Simulation summary

compound; symmetry; case; method; remark; result
Sn2NbSe5S; Cm; -; DFT-LDA; -; theoretical band gap 0.00 eV
ordered Ga0.8Al0.2P; I-4m2; external pressure of 4.5 GPa; r²SCAN; -; change in volume -4.494 %
Mn6CN2; P-31m; -; r²SCAN; doubtful; "elastic constant C44 111.8 GPa; orbital moment of the most magnetic element 0.013 μB; Poisson's ratio (Hill average) 0.256; longitudinal speed of sound in a polycrystal 6.815 km/s; transverse speed of sound in a polycrystal 3.903 km/s; elastic Debye temperature 597.8 K"
Cd2Hg5S7; R3m; -; Stillinger-Weber (force field); -; "elastic constant C44 25.62 GPa; Poisson's ratio (Hill average) 0.312; longitudinal speed of sound in a polycrystal 3.898 km/s; transverse speed of sound in a polycrystal 2.039 km/s; elastic Debye temperature 232.1 K"
LaPtAlGe; Cmcm; -; TM; -; density of states within about 0.2 eV of the Fermi level 0.613 states/eV per atom
ordered Li0.5Na0.5BiTe2; P2/m; -; PET-MAD-S 1.6 (machine-learned potential); -; bulk modulus 29 GPa
LaFeAl4; Pmma; -; vdW-DF; -; density of states within about 0.4 eV of the Fermi level 0.591 states/eV per atom
PbCdSe2; P3m1; external pressure of 4 GPa; CAM-B3LYP; -; theoretical band gap 3.54 eV